We ran transition-state theory on HSE06-D3(BJ)//r²SCAN+rVV10 with a CCSD(T) cluster correction on the reaction O-H* + ZnEt2 → O-ZnEt* + C2H6 (first ligand exchange) on α-cristobalite SiO2(101) with 2.4 OSiMe3 and 2.4 OH per nm² (1.63 nm² cell) (remark: r2SCAN+rVV10 missed its lab check on barriers) and found that its lg(k/s⁻¹) for passage over the barrier from the adsorbed state at 300 °C is 4.3 and its lg(k/s⁻¹) for passage over the barrier from the adsorbed state at 400 °C is 5.4.

We ran transition-state theory on HSE06-D3(BJ)//r²SCAN+rVV10 on the reaction GeH3SiH3(g) → GeH2SiH3* + H* (dissociative adsorption) at neighbouring atoms of two dimers in one row (bare Si and bare Si) on H-terminated Si(001)-(2×1) except at the reaction site (2.36 nm² cell) (remark: r2SCAN+rVV10 missed its lab check on barriers) and found that its common logarithm of the rate constant in s⁻¹ for the adsorbed reactant to cross the barrier at 1000 °C is 12.0.